r2SCAN gives W₄O₁₁ (P2/c) a G of 49 GPa and a tensile modulus of 127 GPa.

r2SCAN predicts that the (201) face of sulphur trioxide (SO₃) (P2₁2₁2₁) has a specific surface energy of 0.03 J/m^2.

r2SCAN+rVV10 gives K2AgCu2SeS2 (Cmcm) a density of 3.75 g/cm3, a ΔE vs. competing phases of 103 meV atom⁻¹, an atomization energy per atom of 3.40 eV/atom and a Fermi-level density of states of 0.24 per eV per atom.

r2SCAN predicts that V₁₃In₂ (P4/mmm) has a calculated E_gap of 0.00 eV.

r2SCAN gives MgRe₂N₄ (Pbcn) an E_form of -0.54 eV/atom.

r2SCAN gives GdAuO₃ (Pbcm) a G of 56 GPa and a tensile modulus of 146 GPa.

r2SCAN gives the (011) surface of LiCuAl (Imma) a specific surface energy of 1.17 J/m^2.

r2SCAN predicts that Ta₂NbAu₄ (I4/mmm) has a density of 16.74 g/cm3, a ΔE vs. competing phases of 30 meV atom⁻¹, an atomization energy per atom of 5.27 eV/atom and a Fermi-level density of states of 0.43 per eV per atom.

r2SCAN gives GeIr2O6 (P-421m) a magnetic moment per atom of 0.00 Bohr magnetons per atom.

r2SCAN predicts that InGa₂Al₃As₆ (P31m) has a magnetic moment per atom of 0.00 Bohr magnetons per atom.

r2SCAN gives Co₂SiP₅ (C2/m) a magnetic moment per atom of 0.00 Bohr magnetons per atom.

r2SCAN+rVV10 predicts that the (201) surface of Mg5Bi2Te2 (P42/nmc) has a specific surface energy of 0.55 J/m^2.

r2SCAN predicts that Li₃₁Zr₁₆N₃₁ (Cm) has a magnetic moment per atom of 0.00 Bohr magnetons per atom.

PBEsol predicts that CsPd₂AlGe (P4/nmm) has a magnetic moment per atom of 0.00 Bohr magnetons per atom.

r2SCAN predicts that Cs2Ba2Zn3P4 (P-3m1) has an E_form of -0.70 eV/atom.

r2SCAN predicts that HfV₃C (Pnma) has a calculated E_gap of 0.00 eV.